formula, space group, system, theory, remark, result
"Kr–Ir pair (neutral atoms, isolated)", -, "lowest-lying state found, measured from the free-atom dissociation limit", scalar-relativistic CCSD(T), "not checked against measurements; lacks spin-orbit coupling, which matters here; less sure, as one determinant describes the pair poorly", interaction energy (2.8 Å apart) 0.216 eV
*CCHCH₂CCCHCHC → *CCHCHCCCH₂CC + *H over Ir(211), -, -, optB88-vdW//rev-vdW-DF2, the same calculation in rev-vdW-DF2 missed its lab check, activation barrier from the adsorbed reactant 0.84 eV
gas-phase dissociation GeEt → Ge + C2H5, -, -, ωB97M-V//ωB97X-D3(BJ), not checked against measurements; an atom's spin-orbit lowering may be too small, bond dissociation energy at 0 K 2.42 eV
monoclinic (P21/c) HfO2 with Ti on 12.5% of the cation sites, -, "clamped to the polar phase's (111) plane at -2% biaxial strain, in its own lowest orientation, one quasi-random Hf28Ti4O64 cell", r2SCAN+rVV10, the monoclinic phase is strongly distorted, mean Bader charge of Ti 2.36 e; mean Bader charge of Hf 2.72 e; mean Bader charge of O -1.34 e
nickel disilicide, No. 225, off-center N on the Si site, r²SCAN, the real crystal may never be dilute in its defects; a host atom left its site as it relaxed, relaxation volume (192-site supercell) -1.1 Å³; distance from the defect atom to the nearest Si atom 1.72 Å; displacement of the N defect atom from the center of its site 1.21 Å; Bader charge of the N defect atom -1.98 e
bare α-Al2O3(0001), -, "surface Al atom (bonded to 3 O, and to Cl of the adsorbate; 0.5 Å above the adsorbate-free surface's top heavy atom) beside reacted SnCl4 (split into Cl3Sn (on Al and O) and Cl (on Al)), coverage 0.73 per nm²", r2SCAN+rVV10, other products may be lower, shortest bond length Al-O 1.76 Å; longest bond length Al-O 1.77 Å; bond length Al-Cl (to the adsorbate) 2.14 Å
monoclinic zirconium dioxide, No. 14, "point defect Cr_Zr, total magnetization (μB): 3 for q = -1, 4 for q = -2", HSE06, the host also self-traps holes; such energies were too low in their lab check, vertical emission energy if radiative (hole capture at charge -2) 2.26 eV
amorphous InGaZnO₄, -, "O atom (neighbours Ga at 1.89 Å (which has 5 O), In at 2.07 Å (6 O), In at 2.28 Å (6 O), In at 2.52 Å (6 O)), pristine, quenched model 1, 1 eV broadening, energies calibrated against the measured ZnO peak", LAK with a full core hole on r2SCAN geometries, not checked against measurements; a learned potential made the glass, peak cross-section of the O K-edge absorption (1st of 3 peaks) 0.92 Mb; peak cross-section of the O K-edge absorption (2nd of 3 peaks) 0.74 Mb; peak cross-section of the O K-edge absorption (3rd of 3 peaks) 0.77 Mb
4H-silicon carbide, No. 186, "point defect Bᵢ, 4H polytype, charge +1, C3v symmetry, atom: the defect's B, with 3 C and 6 Si as neighbours", r²SCAN, -, "on-site force constant (stiffest axis, with all other atoms held) 12.4 eV/Å²; on-site force constant (middle axis, with all other atoms held) 12.4 eV/Å²; on-site force constant (softest axis, with all other atoms held) 11.2 eV/Å²"
gaseous TeCl, -, name: tellurium monochloride, ωB97M-V//ωB97X-D3(BJ), -, Te 5p share of the extra electron's orbital in the relaxed anion 92 %; Cl 3p share of the extra electron's orbital in the relaxed anion 7 %; root-mean-square radius of the extra electron's orbital in the relaxed anion 1.8 Å
bare C54-TiSi2(001), -, "surface Ti atom (bonded to H and 8 Si; level with the adsorbate-free surface's top heavy atom) beside reacted GeH4 (split into GeH3 (on Si and Ti) and H (on Si and Ti)), coverage 0.64 per nm²", PBEsol ΔSCF on r2SCAN+rVV10 geometries, "its lab check passed, but had no case like this; the thin slab distorts; the surface is metastable, as it has a lower form; its calibration, in a metal, may not carry over; other products may be lower", "core-level Ti 2p3/2 binding energy (from the Fermi level, calibrated to one measured line) 453.85 eV"
gas-phase dissociation Al(MeCp)Me → Al(MeCp) + CH3, -, -, CCSD(T)//ωB97X-D3(BJ), not checked against measurements, bond dissociation energy at 0 K 1.01 eV
the reaction CH2NH2* → CHNH2* + H* on Al/Ni-terminated NiAl(110), -, -, rev-vdW-DF2, this method missed its lab check, activation barrier from the adsorbed reactant 0.69 eV
loss of one Cu atom from Cu(OH) to give OH in the gas phase, -, -, B2GP-PLYP-D3(BJ)//ωB97X-D3(BJ), not checked against measurements, bond dissociation energy at 0 K 3.12 eV
gaseous MoH(CO)4, -, name: tetracarbonylhydridomolybdenum, ωB97M-V without VV10//ωB97X-D3(BJ), -, dipole moment 2.43 D
"amorphous Si₃N₄ film surface with NH₂ and NH site densities of 4.3 and 4.3 nm⁻², respectively", -, "RuO4 adsorbed on a full inhibitor layer of butylamine (bound by BuNH2 → C4H11N*; 1.7 per nm²), surface cell area 1.16 nm²", r2SCAN+rVV10, "one patch of a glass that a learned potential made; the adsorbed precursor is ionized, so this holds only at about one per cell; the slab has a lower form", shortest distance from the molecule's O to the surface's H 2.15 Å; shortest distance from the molecule's O to an inhibitor's H 1.89 Å; height of the precursor's Ru above the undisturbed layer's top heavy atom -0.6 Å; net Bader charge of the adsorbed molecule -0.67 e
"Be and Ti co-doped wurtzite AlN (16.7% and 16.7% of cation sites, respectively)", -, "zero external stress, random alloy modelled by one Al₃₂Be₈Ti₈N₄₈ SQS, no domain walls", PBEsol, not checked against measurements, elastic constant C11 332 GPa; elastic constant C12 140 GPa; elastic constant C13 125 GPa; elastic constant C33 241 GPa; elastic constant C44 104 GPa
wurtzite AlN with In on 16.7% of the cation sites and Gd on 16.7% of the cation sites, -, "stress-free, one quasi-random Al32In8Gd8N48 cell", PBEsol, not checked against measurements, lattice constant a 3.298 Å; lattice constant c 5.233 Å
Si dangling bond back-bonded to three Si atoms near the interface of a Si(001)/SiO₂/HfO₂ stack, -, 0.6 Å into the silicon from its upper (001) interface with SiO₂ (interface 1), r²SCAN, one site in one model; shallow levels aren't counted, stable charge with the Fermi level at the VBM of Si 0.00 e; stable charge with the Fermi level at the CBM of Si -1 e
a free-standing (110) film of 8 cation layers cut from polar orthorhombic (Pca21) HfO2, -, "polar axis c, with 1 H2O taken up on each face per 36 Å² cell", one-shot HSE06 on r2SCAN+rVV10 orbitals and geometries, not checked against measurements; sensitive to the arrangement of H; the k-mesh can miss a band edge, ionisation energy (mean of both faces) 7.05 eV; electron affinity (mean of both faces) 1.17 eV; calculated band gap (counting any surface states) 5.88 eV
a-In–Ga–Zn–O with cation ratio In:Ga:Zn = 1:3:2, -, "Ga atom (bonded to 4 O; 3.69 Å from the defect) at interstitial H (charge +1; as a hydroxyl; nearest metals Zn at 2.2 Å, Zn at 2.4 Å, Ga at 2.4 Å, Zn at 2.5 Å and Zn at 2.5 Å)", LAK on r2SCAN geometries, such values missed their lab check; a learned potential made the glass, quadrupole coupling C_Q of ⁷¹Ga 16.0 MHz
"HfO₂:(In,Ta) in the polar Pca2₁ phase, on 3.12% and 3.12% of cation sites respectively", -, "stress-free, Hf₃₀InTaO₆₄ SQS supercell, one configuration", r2SCAN+rVV10, not checked against measurements, mean optical permittivity 4.76
methylated amorphous SiO₂ with 2.8 Si-CH₃/nm² and 1.4 OH/nm² (model of SiOCH), -, "H2O adsorbed on a full inhibitor layer of (dimethylamino)trimethylsilane (bound by SiMe3(NMe2) + H* → SiC3H9* + C2H7N; 0.7 per nm²), surface cell area 1.45 nm²", transition-state theory on r2SCAN+rVV10, this method missed its lab check on layers' densities and losses; one patch of a glass that a learned potential made; the slab may have a lower form, Arrhenius activation energy of molecular desorption (250 °C) 0.23 eV; log10 of the prefactor of molecular desorption in s⁻¹ (250 °C) 14.4; log10 of the rate constant of molecular desorption in s⁻¹ (150 °C) 11.6; log10 of the rate constant of molecular desorption in s⁻¹ (250 °C) 12.2; log10 of the rate constant of molecular desorption in s⁻¹ (350 °C) 12.5; log10 of the rate constant of molecular desorption in s⁻¹ (450 °C) 12.7
wurtzite gallium(III) nitride, No. 186, "point defect Niᵢ, charge +2, spin 1, about C3v symmetry, nucleus: N with 4 Ga at 2.01 to 2.06 Å and 1 Ni at 2.08 Å, 2.08 Å from the atom with the most spin, mean of 3 alike", r2SCAN on HSE06 geometries, in a test radical the isotropic part was over 25% off the all-electron value, isotropic ¹⁴N hyperfine coupling a 10.0 MHz; axial ¹⁴N hyperfine coupling b (A∥ = a + 2b) 2.20 MHz
the gas-phase ion-pair formation e⁻ + Mg(iPr-amd) → Mg⁺ + iPr-amd⁻ + e⁻, -, "iPr-amd: N,N'-diisopropylacetamidinato", B2GP-PLYP-D3(BJ)//ωB97X-D3(BJ), not checked against measurements, thermochemical threshold energy at 0 K 8.23 eV
the gas-phase dissociation WEtF5 → WEtF4 + F, -, -, PBE0-D3(BJ)//ωB97X-D3(BJ), not checked against measurements, bond dissociation energy at 0 K 4.19 eV
tetragonal (P42/nmc) Hf0.25Zr0.75O2, -, "stress-free, one quasi-random Zr24Hf8O64 cell", HSE06, -, shortest edge of the pseudocubic cell 5.070 Å; middle edge of the pseudocubic cell 5.070 Å; longest edge of the pseudocubic cell 5.197 Å
nitrided 4H-SiC/SiO₂ stack with (0001) and (000-1) interfaces, -, Si atom (bonded to 4 C at 1.85 to 1.91 Å; 4.8 Å from the defect's centre; 5.8 Å into the 4H-SiC from the interface at the Si face (0001) of 4H-SiC) at interstitial H (charge -1; 2.5 Å into the 4H-SiC from the interface at the Si face (0001) of 4H-SiC) in a stack, HSE06 ΔSCF, atoms' shifts narrowly missed their lab check; one small model of the interface; the frozen core made Si's shifts 12% too large in test molecules, core-level Si 2p binding-energy shift (relative to the same atom without the defect) -0.38 eV
metal-to-metal interface of fcc Rh(111) with an interfacial S dose of 7.1 × 10¹⁴ at/cm², -, "bottom to top, close-packed rows parallel, leads twinned", LAK + Landauer transport, the same calculation in r2SCAN missed its lab check on sharp joins of pure metals; an idealized interface, specific resistance 0.652 fΩ m²; mean electron reflection probability 59.1 %; Landauer conductance per area 0.9066 ×10¹⁵ S/m²
MgO, Fm-3m, "Al on Mg's site, charge +1, atom: O with 1 Al at 1.97 Å and 5 Mg at 2.11 to 2.26 Å, 2.0 Å from the defect", HSE06 ΔSCF on r2SCAN geometries, such values missed their lab check, core-level O 1s binding-energy shift (relative to the perfect crystal) 0.76 eV
argutite (germania), -, point defect Asᵢ, HSE06, the guest may have taken a host atom's site, "distance from the As atom to its nearest neighbour, O (charge +5) 1.76 Å"
isolated neutral Pd–Pd atom pair, -, "lowest-lying state found, measured from the free-atom dissociation limit", scalar-relativistic Hartree-Fock, not checked against measurements, interaction energy (1.4 Å apart) 38.42 eV; interaction energy (1.5 Å apart) 25.04 eV; interaction energy (1.6 Å apart) 16.42 eV; interaction energy (1.8 Å apart) 7.075 eV; interaction energy (2 Å apart) 2.798 eV; interaction energy (2.2 Å apart) 0.863 eV